Compound & Space group & System & Functional & Remark & Result \\
\hline
hydrogen interstitial defect in amorphous In-Sn-Zn oxide of metal composition In:Sn:Zn = 4:1:1 & - & structure 1, 150 atoms per cell & HISS & a learned potential made the glass; the activation energy is too high, to judge by measurements on In-Ga-Zn oxides & long-range migration barrier from the lowest-energy site, charge state +1 1.40 eV \\
hydroxylated bixbyite In2O3(111), with 3.4 bridging OH per nm² & - & reaction O-H* + O-InCl2* → (O)2InCl* + HCl (later ligand exchange; following O-H* + InCl3 → O-InCl2* + HCl; the grafted In is bonded to one O and one OH of the surface), 1.78 nm² cell & ωB97M-V//r²SCAN+rVV10 & r2SCAN+rVV10 missed its lab check on barriers & Ea 2.37 eV; Ea,rev (from an intermediate) 0.17 eV; overall reaction barrier, maximum energy rise from any state to a subsequent state, including product desorption 2.78 eV \\
ordered Ga₀.₈₇₅Al₀.₁₂₅As & #216 & P dopant on an Al site (PAl), atomically ordered alloy & DFT-HSE06 & - & photoluminescence linewidth at 300 K for recombination of a conduction-band electron with the defect in charge state +2 0.25 eV \\
bare zinc-blende ZnS(110) & - & N atom (bonded to 2 H and C, and to Zn of the surface; donating an H bond to S) of intact adsorbed aniline, coverage 0.82 × 10¹⁴ cm⁻² & HSE06 ΔSCF on r²SCAN+rVV10 geometries & its lab check passed, but had no case like this & N 1s BE (vs. E_vac of the adsorbate-free surface, one-point calibration to experiment) 405.67 eV \\
gas-phase dissociative ionization e⁻ + BMe2(Me-amd) → BMe(Me-amd)⁺ + CH3 + 2 e⁻ & - & Me-amd: N,N'-dimethylacetamidinato & PBE0-D3(BJ)//ωB97X-D3(BJ) & not checked against measurements & thermodynamic energy threshold E_thr at 0 K 8.45 eV \\
freestanding ZrO₂ membrane with (001) faces and 6 cation layers, derived from the monoclinic P21/c polymorph & - & unpassivated slab, 2×1 in-plane supercell, 1 Sr in place of Zr and 1 missing O per 54 Å², dopants in the second cation plane & one-shot HSE06 on r²SCAN+rVV10 orbitals and geometries & the same calculation in r2SCAN+rVV10 missed its lab check; the doped film is only metastable with the dopants in the middle & ΔE_seg from the slab center, negative if favorable -0.920 eV per Sr \\
surface reaction HCHO_ads → HCO_ads + H_ads on Ir(111) with 2.9 × 10¹⁴ cm⁻² of preadsorbed CH₂CHCH₂ & - & lateral cell area: 1.03 nm² & harmonic transition-state theory on r²SCAN+rVV10//rev-vdW-DF2 & the same calculation in rev-vdW-DF2 missed its lab check on clean surfaces' barriers; the saddle is mainly another motion than the bond's breaking & log10 of the rate constant of the forward reaction in s⁻¹ at 200 °C 12.0; log10 of the rate constant of the forward reaction in s⁻¹ at 300 °C 12.1; log10 of the rate constant of the forward reaction in s⁻¹ at 400 °C 12.1; log10 of the backward rate constant in site⁻¹ s⁻¹ at 300 °C and unit coverages 4.7 \\
zinc blende indium(III) phosphide & #216 & vacancy–Si defect pair (VP–SiIn), charge +1, spin 1/2, about Cs symmetry, nucleus: P with 1 Si at 2.28 Å and 3 In at 2.61 to 2.62 Å, 2.28 Å from the atom with the most spin, mean of 3 alike & DFT-HSE06 & the isotropic part lacks core polarization & A_iso(³¹P) 66.4 MHz; axial hyperfine parameter b of phosphorus-31 (with A∥ = a + 2b) 18.2 MHz \\